We ran DFT (PBEsol) on Mg5 S3 Se2 (Cm, #8) and found that its volume is 23.9 Å³ per atom. When R8 germanium (-1.5% (11-20) biaxial strain) is calculated with DFT (PBEsol), the average DOS within approximately ±0.2 eV of the Fermi level is 0.130 states/eV per atom, the strain energy is 3.911 meV per atom and the average in-plane stress (tensile positive) is -2.021 GPa.